Simulation summary

conversion of the ring species cyclo[C(CH2CH3)CH2CH2CH2CH2]* to cyclo[C(CH2CH3)CH2CH2CH2CH]* with release of H* onto Co(0001) / RPBE//rev-vdW-DF2 (remark: not checked against measurements) / energy change of the surface reaction, each species adsorbed on its own -0.45 eV
a C dangling bond (backed by three C, a C on a Si site of the top layer) near the interface of SiO2 on the polar faces of 4H-SiC (model 4), 0.9 Å into the 4H-SiC from interface 1, the Si face, (0001), of 4H-SiC against SiO2, total charge 0, reaction: C• + H2 → C-H + H / RPBE + transition-state theory with a kT/h prefactor (remark: one path at one site in one model; the same calculation in HSE06 missed its lab check) / log10 of the ZPE-corrected forward rate constant in s⁻¹ at 125 °C 6.6 / log10 of the ZPE-corrected forward rate constant in s⁻¹ at 400 °C 9.4
the gas-phase reaction Hf(CH3O)(MeCp)2(CH3) + Si(NH2)4 → Hf(CH3O)(MeCp)2(NH2) + Si(CH3)(NH2)3, second reactant: a molecular model of an amino group; surface modeled: silicon nitride / transition-state theory with Eckart tunneling on ωB97M-V//ωB97X-D3(BJ) (remark: not checked against measurements; another of the model's groups binds in the highest saddle, which may lie too low; part of the path wasn't followed, so the barrier may be higher) / log10 of the high-pressure-limit rate constant (cm³ molecule⁻¹ s⁻¹) at 100 °C -31.2 / log10 of the high-pressure-limit rate constant (cm³ molecule⁻¹ s⁻¹) at 200 °C -28.2 / log10 of the high-pressure-limit rate constant (cm³ molecule⁻¹ s⁻¹) at 300 °C -26.2 / log10 of the high-pressure-limit rate constant (cm³ molecule⁻¹ s⁻¹) at 400 °C -24.8
interstitial Cl in amorphous In-Zn oxide (In:Zn = 5:1), mean over sites, Fermi level at the conduction band minimum, against ½Cl2 / DFT-HSE06 (remark: a learned potential made the glass; not checked against measurements) / energy of formation for charge state -1 -0.41 eV
OH-terminated amorphous InGaZnO4 (6.9 OH nm⁻²), surface O atom (bonded to Ga, and to Si of the adsorbate; 0.3 Å below the adsorbate-free surface's top heavy atom; one of 2 alike) beside the adsorbed product of the step O-H* + O-SiH3* → (O)2SiH2* + H2 (earlier: SiH3(NiPr2) binds at O-H and loses NiPr2 as HNiPr2), 0.86 nm⁻² coverage / HSE06 ΔSCF on r2SCAN+rVV10 geometries (remark: its lab check passed, but had no case like this; one small patch, and a learned potential made the glass; the surface is metastable, as it has a lower form; the product may have lower forms) / O 1s XPS peak position on a binding-energy scale zeroed at the adsorbate-free surface's vacuum level and calibrated with one measured line 535.72 eV / oxygen 1s core-electron binding energy shift (ΔCEBE) from the same level in the substrate 1.18 eV
bare Si(100), with buckled dimers (p(2×2)), surface Si atom (bonded to 3 Si, and to Al of the adsorbate; 0.4 Å below the adsorbate-free surface's top heavy atom) beside intact adsorbed AlMeCl2, coverage 0.85 per nm² / r2SCAN+rVV10 (remark: at best metastable, as a reacted form is lower) / minimum Si–Si bond length 2.34 angstrom / maximum bond distance r_max(Si–Si) 2.39 angstrom / silicon–aluminum bond distance to the adsorbate 2.43 angstrom
electron-induced breakup of a free Cu(NH3) molecule into atomic copper, the NH3⁺ cation and 2 outgoing electrons / CCSD(T)//ωB97X-D3(BJ) (remark: not checked against measurements) / thermochemical threshold Eth(0 K) 10.72 eV
ligand exchange between [SnF(OH)5]²⁻ and HF in water (yielding [SnF2(OH)4]²⁻ + H2O) / PBE0-D3(BJ)/SMD//B3LYP-D4 with 12 explicit outer waters (remark: not checked against measurements, and ωB97M-V/SMD's mean absolute error on binding constants is 1.8 log units) / common logarithm of the reaction equilibrium constant at 25 °C 5.4
gaseous Zn(iPr), name: isopropylzinc / ωB97M-V//ωB97X-D3(BJ) (remark: not checked against measurements) / vertical ionization energy 6.86 eV / adiabatic ionization energy 6.76 eV / vertical electron affinity 0.72 eV / adiabatic electron affinity (EA_a) 0.80 eV / VDE (anion) 0.86 eV
bare (0001) face of ruthenium, reaction Ru(tmm)(CO)3 → C7H5O3Ru* + H* (by C-H scission; Ru(tmm)(CO)3 = tricarbonyl(trimethylenemethane)ruthenium) at a full inhibitor layer of butanal (bound by butanal → C4H7O* + ½ H2; 3.8 per nm²), lateral cell area: 1.57 nm² / optB88-vdW//r2SCAN+rVV10 (remark: not checked against measurements; the inhibitors move aside, over an unknown barrier) / transition-state energy relative to the separated reactants 0.39 eV / transition-state energy relative to the adsorbed state 1.12 eV / transition-state energy difference between the inhibited and uninhibited surfaces (inhibited − uninhibited, each at its best site) 3.11 eV / energy of the adsorbed products relative to the separated reactants -0.23 eV
gaseous WCp2H2, name: bis(cyclopentadienyl)dihydridotungsten / B2GP-PLYP-D3(BJ)//ωB97X-D3(BJ) (remark: not checked against measurements) / vertical ionization energy 6.29 eV / adiabatic ionization energy 6.15 eV
a-Al2O3 on a-InGaZn4O7, Zn atom (bonded to 3 O at 1.86 to 1.95 Å; 3.1 Å from the defect's centre; 1.6 Å into the amorphous InGaZn4O7 from the interface) at an O vacancy with 2 N in place of 2 O beside it (charge +3; spin moment 1 μB; 1.3 Å into the amorphous Al2O3 from the interface) in a stack / PBEsol ΔSCF on HSE06 geometries (remark: atoms' shifts narrowly missed their lab check; one small model of the interface; the mean of any spin-split line; includes a wider rearrangement of the stack; atoms move off their sites) / Zn 2p XPS peak shift toward higher binding energy from the average position inside the amorphous InGaZn4O7 before the defect is introduced 1.18 eV
wurtzite-type GaN with boron substituted on 16.7% of the cation sites, (0001)-oriented film at -2% biaxial strain, single Ga40B8N48 special quasirandom structure / DFT (LDA) (remark: not checked against measurements) / piezoelectrically stiffened longitudinal sound velocity along the c axis 8.36 km s⁻¹
4H-SiC (P63mc), O on C's site next to a vacancy of Si, on the hexagonal site of C and the quasi-cubic site of Si, net spin 1 μB at charge -1 and 0 μB at charge -2 / DFT-HSE06 (remark: such energies were too low in their lab check) / vertical emission energy for recombination of a conduction band electron with the defect in charge state -1 0.42 eV / vertical optical ionization energy, electron to the conduction band, initial charge state -2 1.17 eV / vertical emission energy for radiative hole capture at charge state -2 1.97 eV / E_opt (vertical), hole photoionization to the valence band from charge -1 2.72 eV
gaseous GeF4(OMe2), name: (dimethyl ether)tetrafluorogermanium / ωB97M-V without VV10//ωB97X-D3(BJ) (remark: not checked against measurements) / static electronic polarizability (αxx + αyy + αzz)/3 8.86 Å^3
GeLuNi (Pnma), r2SCAN cell and atomic positions, with c > a > b / r2SCAN + Boltzmann transport with a constant mean free path (remark: this method missed its lab check; so anisotropic that a polycrystal's value can lie far from the mean) / ordinary low-field Hall coefficient RH for B ∥ a at 295 K (negative for electrons) 3.80 ×10⁻¹⁰ m³/C / ordinary Hall effect (OHE) coefficient in a weak b-axis magnetic field at 295 K (negative for electrons) 1.53 ×10⁻¹⁰ m³/C / ordinary Hall coefficient R0 in the low-field limit (T = 295 K, H ∥ c, negative for electrons) 2.46 ×10⁻¹⁰ m³/C / ordinary Hall coefficient R0 in the weak-field limit at 295 K, averaged over directions (negative for electron-like carriers) 2.60 ×10⁻¹⁰ m³/C
Ir(111) surface, no adsorbates or surface termination groups, reaction MoO2Cl* → MoO2* + Cl* (further dissociation; following MoO2Cl2 → MoO2Cl* + Cl*; the grafted Mo is bonded to three Ir of the surface), 1.02 nm² slab cell / r2SCAN+rVV10 (remark: not checked against measurements) / reaction energy, E(products) − E(reactants) 0.46 eV / reaction energy to the product, at the best site found 0.40 eV
CHCHCHCO* dissociation to CCHCHCO* + H* at the (111) surface of rhodium / RPBE//rev-vdW-DF2 / activation energy from the adsorbed reactant 0.33 eV
initially bare α-Al2O3(0001) with 5.1 × 10¹⁴ O atoms/cm² each replaced by 2 Cl, removal of one surface atom as AlCl3(g), lateral cell area of 1.37 nm² / HSE06//r2SCAN+rVV10 (remark: not checked against measurements; a rebuilt layer, which a real surface needn't reach; an upper bound) / ΔE_removal at the most favorable site found, with any ligands drawn from the surface 0.72 eV
gas-phase fragmentation of the rearranged MoHCl⁺ cation to MoCl⁺ and atomic hydrogen / ωB97M-V//ωB97X-D3(BJ) (remark: not checked against measurements) / energy of dissociation at 0 K 2.41 eV
Mo2N (I41/amd), free-standing 0.4 nm thick (001) film, 6 atomic layers / DFT-r2SCAN (remark: this method missed its lab check on elements' work functions) / Φ 3.46 eV
single antimony atom substituted into the tungsten lattice 3.1 Å beneath the (100) face / r2SCAN+rVV10 on rescaled rev-vdW-DF2 geometries (remark: the same calculation in rev-vdW-DF2 missed its lab check on pure metals) / substitutional impurity formation energy (μ_Sb set by gaseous SbH3 minus 3/2 H2, μ_W by bulk solid W) 0.66 eV / impurity segregation energy, E(this site) − E(same site type 4.6 Å deep) -0.50 eV
one extra Zn atom in 7% F fluorosilicate glass (SiOF), q = 0, ensemble mean over amorphous models, lowest-energy site in each / r2SCAN+rVV10 on r2SCAN geometries (remark: not checked against measurements; the glass is a bond-switching model) / incorporation energy with respect to bulk Zn 1.37 eV / E_sol vs. isolated Zn atom -0.31 eV
amorphous In-Ga-Zn oxide (In:Ga:Zn = 2:2:1), O atom (neighbours Ga at 1.87 Å (which has 4 O), Ga at 1.95 Å (5 O), In at 2.16 Å (5 O), Zn at 2.24 Å (6 O)), defect-free, quenched sample 3, 1 eV broadening, energy scale calibrated to ZnO's measured peak / r2SCAN with a full core hole (remark: not checked against measurements; a learned potential made the glass) / oxygen K-edge photoabsorption cross section at peak 1 of 3 1.25 Mb / O K-edge absorption cross section at the 2nd of 3 peaks 0.81 Mb / O K-edge NEXAFS cross section at the 3rd of 3 maxima 0.38 Mb